Computed values

[HSEsol] Si4Ge2As3P3, two-dimensional structure (remark: doubtful): ionization potential = 6.0 eV
[MS2] (11-20)-oriented GaAlNP surface (P3m1, trigonal), 6.9 Å thick: ionization potential = 5.4 eV
[DFT (PBEsol)] (100)-oriented CoPdGe2 surface (Pmn2_1, orthorhombic), 10.2 Å thick: surface energy = 1.6 J/m²
[DFT (PBEsol)] tetragonal SrRuO3 (I4/mcm, tetragonal): net moment = 0.4 μB per atom [lab value: SrRuO3 (orthorhombic perovskite, Pnma): saturation moment per atom 0.28 μB]
[r2SCAN meta-GGA] GeBiSbTe4 (Cm), sheet, 1 layer (remark: doubtful): electron affinity = 4.8 eV
[DFT (PBEsol)] ScYN2, film, in (11-20) orientation,, thickness ≈ 8 Å, Bi substituted for the outermost Sc: calculated smallest direct gap = 1.394 eV
[DFT-LDA] Ga3PAsSb (P3m1), neutral As vacancy, 24-atom cell: density of states within about 0.4 eV of the Fermi level = 0.223 states/eV per atom
[DFT-LDA] MnZn (Pm-3m), (110) surface, 10.4 Å film: net moment = 1.5 μB per atom
[r²SCAN+rVV10] 1T-TiSe2 (P-3m1), sheet, 2 layers: density of states within about 0.2 eV of the Fermi level = 0.203 states/eV per atom
[DFT (PBE)] ZnSiN2 (P3m1), (11-20) surface, 4.6 Å film: surface energy = 1.2 J/m²
[PET-OMAD-S (machine-learned potential)] ordered W0.25Mo0.75N (P-3m1, trigonal), neutral N self-interstitial (N(i)), 32-atom supercell, referenced to the pure elements: defect formation energy = 2.5 eV
[r2SCAN meta-GGA] (0001)-oriented W3Re surface (R-3m, rhombohedral), 3.6 Å thick (remark: doubtful: it includes the strain energy of another functional's geometry): surface energy = 3.5 J/m²
[DFT (PBEsol)] (11-20)-oriented HfMoCN surface (P3m1, trigonal), 4.5 Å thick: mean distance to the nearest neighbour = 2.069 Å, distance between the film's outermost nuclei = 3.034 Å, shortest distance between two atoms = 2.012 Å
[r²SCAN+SOC] AgCu7PbN3 (Cm, monoclinic), pair in the far arrangement (remark: doubtful: it includes the strain energy of another functional's geometry): interaction energy of the pair (negative for attraction) = -0.734 eV
[SevenNet-l3i5 (machine-learned potential)] Hf3Nb2C5 (C2/m, monoclinic), substitutional S on the C site (SC) (site 3 of 3), 1 in every 15 substituted: substitution energy = -0.5 eV
[r²SCAN+rVV10] GeSb2SeTe3 (R3m, rhombohedral), two-dimensional structure, 1L (remark: doubtful): electron affinity = 4.1 eV
[r2SCAN meta-GGA] Li2SiO3 (Cmc2_1, orthorhombic), neutral Li-on-Si antisite defect (LiSi), 36-atom supercell: net spin moment of the cell = 3 μB, largest spin moment on one atom = 1.070 μB
[PBE+D4] CeCuBi (F-43m, cubic): net moment = 0.3 μB per atom
[DFT (PBE)] BaPCl (Cc, monoclinic), substitutional S on the Cl site (SCl), (001) biaxial strain ε∥ = -3% (ordered-cell indexing), 25% S (remark: doubtful): net spin moment of the cell = 0.368 μB, largest spin moment on one atom = 0.078 μB
[r²SCANh] B2AlN3 (P3m1, trigonal): calculated widest gap near the Fermi level = 4.395 eV, calculated gap between filled and empty levels = 4.395 eV
[DFT (PBEsol)] ordered Hf0.25Zr0.75O2 (P1, triclinic): density = 6.949 g/cm³, mean distance to the nearest neighbour = 2.080 Å, lattice constant a = 5.117 Å, lattice constant b = 5.201 Å, lattice constant c = 5.283 Å, mean distance from Hf to its 7 nearest neighbours = 2.134 Å
[optB88-vdW] PtS2 (P-3m1), sheet, 1 layer: electron affinity = 4.9 eV
[SevenNet-l3i5 (machine-learned potential)] (11-20)-oriented NbSiC2 surface (P3m1, trigonal), 8.0 Å thick: surface energy = 1.6 J/m²
[DFT (PBE)] Mg2HfZrO6 (R3, rhombohedral): shear modulus (Hill average) = 72.82 GPa, Young's modulus (Hill average) = 187.5 GPa, highest zone-centre vibration of the computed cell = 651.5 cm⁻¹, energy of mixing from MgHfO3 and MgZrO3 in the R-3 structure = 0.183 meV/atom, Poisson's ratio (Hill average) = 0.287, longitudinal speed of sound in a polycrystal = 6.461 km/s
[DFT (PBEsol)] (100)-oriented PtPdGeSi surface (Pmn2_1, orthorhombic), 3.6 Å thick: work function = 4.8 eV
[SCAN] ordered WS1.5Se0.5 (P3m1, trigonal): calculated widest gap near the Fermi level = 0.964 eV, calculated gap between filled and empty levels = 0.964 eV
[r2SCAN meta-GGA] rhombohedral GeSe, neutral vacancy on the Ge sublattice (VGe), supercell size: 32 atoms, chemical potential limit: Ge-rich (remark: doubtful: it includes the strain energy of another functional's geometry): defect formation energy = 0.2 eV
[vdW-DF-C09] (100)-oriented ZrCuSn2 surface (P4/nmm, tetragonal), 4.1 Å thick: density of states within about 0.2 eV of the Fermi level = 0.457 states/eV per atom
[SevenNet-l3i5 (machine-learned potential)] CuGaSSe (Cc, monoclinic): volume = 21 Å³ per atom
[DFT (PBE)] (110)-oriented AgCdSb surface (F-43m, cubic), 9.3 Å thick (remark: doubtful: it includes the strain energy of another functional's geometry): surface energy = 0.4 J/m²
[PBEsol+SOC] (110)-oriented B2 HfRu surface, 13.6 Å thick: work function = 4.3 eV
[DFT (PBEsol)] CoNiAl2, (110) film, about 8 Å thick, with Fe for the outermost Al: density of states within about 0.2 eV of the Fermi level = 0.631 states/eV per atom, spin polarisation near the Fermi level = -27.33 %, largest spin moment on one atom = 2.892 μB